cobalt monosilicide (P213), Br interstitial migration, on the way Br takes a site of Co and pushes that atom out, at the highest saddle for diffusion in three dimensions, Br next to 2 Co and 3 Si, host Co/Si displaced off the lattice sites by r2SCAN -> Bader charge on Br -0.85 e, bromine atomic volume V from Bader partitioning 15.2 Å3
thermal ALD of Ti5Si3 onto the (0001) surface of Ti5Si3, Si/Ti-terminated, from Ti[N(CH3)2]4, SiHCl3 and H2 in sequence, doses: 10 Pa for 2 s then 100 Pa for 10 s then 100 Pa for 10 s, with 5 s purges by a mean-field microkinetic model on RPBE//rev-vdW-DF2 (worse than guessing on published processes) (remark: this model missed its lab check; the model has no sink for the precursor's carbon, so any that stays limits growth; some by-products' volatility is assumed; etching; that may be false, as this functional puts deposition too far uphill; the amount may depend on the film's assumed reach) -> net GPC (Si, 400 °C) -5.6 atoms/nm², net GPC (Ti, 400 °C) -9.4 atoms/nm²